orthorhombic intermetallic HfCoNiGa in No. 44 by PBEsol+DMFT → theoretical band gap 0.00 eV